crystal  case  method  remark  result
borophosphosilicate glass with three B and two P to 14 Si (modelled as Si28B6P4O75)  reaction Si-O + H2 → Si-H + H-O of one molecule with one Si-O bond, at one 1.62 Å bond picked as typical, with the attacked Si bonded to 4 O, and the leaving O to 2 Si at an angle of 136° to the bond, with the molecule beside it, before it reacts  r2SCAN+rVV10  the glass is a bond-switching model  distance from the attacked Si to the leaving O 1.62 Å; distance from the attacked Si to the molecule's attacking H 3.13 Å; distance from the molecule's attacking H to the transferred H 0.74 Å; distance from the leaving O to the transferred H 3.04 Å
glassy SiO2  reaction Si-O + HF → Si-F + H-O of one molecule with one Si-O bond, at one 1.65 Å bond picked for a low product, with the attacked Si bonded to 4 O, and the leaving O to 2 Si at an angle of 157° to the bond, with the molecule beside it, before it reacts  r2SCAN+rVV10  a learned potential made the glass  distance from the attacked Si to the leaving O 1.64 Å; distance from the attacked Si to the molecule's F 3.23 Å; distance from the molecule's F to the transferred H 0.95 Å; distance from the leaving O to the transferred H 3.52 Å
amorphous Si2N2O  reaction Si-O + HF → Si-F + H-O of one molecule with one Si-O bond, at one 1.64 Å bond picked as typical, with the attacked Si bonded to 1 O and 3 N, and the leaving O to 2 Si at an angle of 122° to the bond, in the product  r2SCAN+rVV10  a learned potential made the glass; other bonds change too; the attacked bond doesn't fully break  distance from the attacked Si to the leaving O 1.90 Å; distance from the attacked Si to the molecule's F 1.80 Å; distance from the molecule's F to the transferred H 3.18 Å; distance from the leaving O to the transferred H 1.00 Å
amorphous silicon oxycarbide with 9% C and no H (modelled as Si42C10O64)  reaction Si-O + HF → Si-F + H-O of one molecule with one Si-O bond, at one 1.6 Å bond picked as typical, with the attacked Si bonded to 3 O and 1 C, and the leaving O to 2 Si at an angle of 131° to the bond, in the product  r2SCAN+rVV10  the glass is a bond-switching model; the attacked bond doesn't fully break  distance from the attacked Si to the leaving O 1.76 Å; distance from the attacked Si to the molecule's F 1.71 Å; distance from the molecule's F to the transferred H 3.21 Å; distance from the leaving O to the transferred H 0.98 Å
phosphosilicate glass (P/Si molar ratio 0.125, simulated as Si32P4O74)  reaction Si-O + NH3 → Si-NH2 + H-O of one molecule with one Si-O bond, product of attack on a representative 1.62 Å Si–O bond, attacked Si initially coordinated by 4 O, leaving O by 2 Si at 131° to that bond  r2SCAN+rVV10  the glass is a bond-switching model  distance from the attacked Si to the leaving O 3.32 Å; distance from the attacked Si to the molecule's N 1.70 Å; distance from the molecule's N to the transferred H 1.80 Å; distance from the leaving O to the transferred H 0.99 Å
carbon-doped oxide (SiCOH) with one CH3 for every three Si (amorphous Si30C10O55H30 model)  reaction Si-O + H2 → Si-H + H-O of one molecule with one Si-O bond, product of attack on a representative 1.6 Å Si–O bond, attacked Si initially coordinated by 4 O, leaving O by 2 Si at 164° to that bond  r2SCAN+rVV10  the glass is a bond-switching model  distance from the attacked Si to the leaving O 3.11 Å; distance from the attacked Si to the molecule's attacking H 1.45 Å; distance from the molecule's attacking H to the transferred H 2.87 Å; distance from the leaving O to the transferred H 0.97 Å
organosilicate glass (SiCOH) with two methyl groups to three Si (modelled as Si27C18O45H54)  reaction Si-O + HCl → Si-Cl + H-O of one molecule with one Si-O bond, at one 1.62 Å bond picked as typical, with the attacked Si bonded to 3 O and 1 C, and the leaving O to 2 Si at an angle of 150° to the bond, in the product  r2SCAN+rVV10  the glass is a bond-switching model  distance from the attacked Si to the leaving O 3.67 Å; distance from the attacked Si to the molecule's Cl 2.04 Å; distance from the molecule's Cl to the transferred H 2.80 Å; distance from the leaving O to the transferred H 0.97 Å
organosilicate glass (SiCOH) with CH2 as a quarter of its bridges (modelled as Si32C16O48H32)  reaction Si-O + H2 → Si-H + H-O of one molecule with one Si-O bond, at one 1.63 Å bond picked for a low transition state, with the attacked Si bonded to 3 O and 1 C, and the leaving O to 2 Si at an angle of 127° to the bond, with the molecule beside it, before it reacts  r2SCAN+rVV10  the glass is a bond-switching model  distance from the attacked Si to the leaving O 1.63 Å; distance from the attacked Si to the molecule's attacking H 4.03 Å; distance from the molecule's attacking H to the transferred H 0.75 Å; distance from the leaving O to the transferred H 3.41 Å